| formula | symmetry | system | functional | calculated absolute deviation of the G₀W₀ quasiparticle gap from 0.8 eV [eV] |
|---|---|---|---|---|
| germanium monotelluride (GeTe) | Imm2 | start: r²SCAN | derived from G₀W₀@r²SCAN | 0.07 |
| AgZnGaS₃ | Cm | - | derived from G₀W₀@r²SCAN | 1.30 |
| chalcopyrite zinc germanium diarsenide | I-42d | start: r²SCAN | derived from G₀W₀@r²SCAN | 0.22 |